transition-state theory on ωB97M-V//r²SCAN+rVV10 run on amorphous HfO2 surface with an OH density of 6.7 nm⁻², reaction O-H* + HfCl4 → O-HfCl3* + HCl at a full inhibitor layer of butyl(dimethylamino)dimethylsilane (bound by SiMe2(nBu)(NMe2) + H* → SiC6H15* + C2H7N; 2.5 per nm²), 1.19 nm² slab cell, gas phase at 10 Pa (remark: not checked against measurements; from a constrained structure, not a true saddle; one patch of a glass that a learned potential made; the top may be a constrained point on the way into the layer; with estimated vibrations) finished: log10 of the rate constant of the reaction from the adsorbed state in s⁻¹ (250 °C) = -1.6
transition-state theory on optB88-vdW//r²SCAN+rVV10 run on bare Cu(111), reaction Ru(EtCp)2 → Ru(EtCp)* + EtCp* (Ru(EtCp)2 = bis(ethylcyclopentadienyl)ruthenium) at a full inhibitor layer of octylphosphonic acid (bound by OctPO3H2 → PC8H18O3* + ½ H2; 5.4 per nm²), 1.48 nm² cell, gas at 10 Pa (remark: not checked against measurements; a surface atom is drawn up, over an unknown barrier; from a constrained structure, not a true saddle; the inhibitors move aside, over an unknown barrier; with estimated vibrations) finished: log10 of the rate constant of the reaction from the adsorbed state in s⁻¹ (250 °C) = -70.7
transition-state theory on rev-vdW-DF2//r²SCAN+rVV10 run on W(110) (clean surface), reaction [C4H9S]* + SiH(NMe2)3 → NMe2* + [C4H9S]SiH(NMe2)2 (SiH(NMe2)3 = tris(dimethylamino)silane) at a full inhibitor layer of butanethiol (bound by BuSH → C4H9S* + ½ H2; 6.1 per nm²), less one molecule per cell,, 1.48 nm² slab cell, gas phase at 10 Pa (remark: not checked against measurements; from a constrained structure, not a true saddle; the reference layer relaxed to a lower form; with estimated vibrations) finished: log10 of the rate constant of the reaction from the adsorbed state in s⁻¹ (250 °C) = -34.8
transition-state theory on optB88-vdW//r²SCAN+rVV10 run on methylated amorphous SiO2 with 2.8 Si-CH3/nm² and 1.4 OH/nm² (model of SiOCH), reaction O-H* + Ir(MeCp)(chd) → O-Ir(MeCp)(chd·H)* (Ir(MeCp)(chd) = (1,3-cyclohexadiene)(methylcyclopentadienyl)iridium) at a full inhibitor layer of (dimethylamino)trimethylsilane (bound by SiMe3(NMe2) + H* → SiC3H9* + C2H7N; 0.7 per nm²), 1.45 nm² slab cell, gas phase at 10 Pa (remark: not checked against measurements; one patch of a glass that a learned potential made; the slab may have a lower form; with estimated vibrations) finished: log10 of the rate constant of the reaction from the adsorbed state in s⁻¹ (250 °C) = -5.4
transition-state theory on rev-vdW-DF2//r²SCAN+rVV10 run on clean (100) surface of TiN, reaction Hf(OtBu)4 → C16H35HfO4* + H* (by C-H scission, with the H going to the surface's N; Hf(OtBu)4 = tetrakis(tert-butoxo)hafnium), 1.78 nm² slab cell, gas phase at 10 Pa (remark: this method missed its lab check on sticking probabilities) finished: log10 of the rate constant of the reaction from the adsorbed state in s⁻¹ (250 °C) = 1.0